First-principles data

hexagonal ordered InSe$_{0.5}$S$_{0.5}$ (P6$_{3}$mc, hexagonal), 2D slab, 1-layer slab by r2SCAN+D3(BJ) -> mean distance to the nearest neighbour 2.583 Å, height between the outermost atoms 5.232 Å, lattice constant a 3.940 Å